{"formula": "MoCu2Na2O6", "sg": "#5", "xc": "PET-OMat-S (machine-learned potential)", "shear modulus (VRH average) [GPa]": 38.36, "Hill-averaged Young's modulus [GPa]": 96.35, "Hill-averaged Poisson ratio": 0.256, "longitudinal wave speed c_L in a polycrystal [km s⁻¹]": 5.189, "speed of sound (shear waves, polycrystal) [km s⁻¹]": 2.971, "Debye temperature from elastic constants [K]": 421.4}
{"formula": "Mn3SeTe2", "sg": "#164", "xc": "MACE-MPA-0 (machine-learned potential)", "shear modulus (VRH average) [GPa]": 26.55, "Hill-averaged Young's modulus [GPa]": 66.96, "C11 [GPa]": 80.81, "C12 [GPa]": 28.31, "C13 [GPa]": 31.75, "C33 [GPa]": 75.04}
{"formula": "Ga2Cu2S3Se", "sg": "#5", "xc": "PET-MAD-S 1.6+D3(BJ) (machine-learned potential)", "shear modulus (VRH average) [GPa]": 31.87, "Hill-averaged Young's modulus [GPa]": 84.13, "Hill-averaged Poisson ratio": 0.320, "longitudinal wave speed c_L in a polycrystal [km s⁻¹]": 5.002, "speed of sound (shear waves, polycrystal) [km s⁻¹]": 2.574, "Debye temperature from elastic constants [K]": 321.2}
{"formula": "Nb4TaP5", "sg": "#38", "xc": "PET-OMat-S (machine-learned potential)", "shear modulus (VRH average) [GPa]": 118.8, "Hill-averaged Young's modulus [GPa]": 294.4, "Hill-averaged Poisson ratio": 0.239, "longitudinal wave speed c_L in a polycrystal [km s⁻¹]": 6.905, "speed of sound (shear waves, polycrystal) [km s⁻¹]": 4.042, "Debye temperature from elastic constants [K]": 527.8}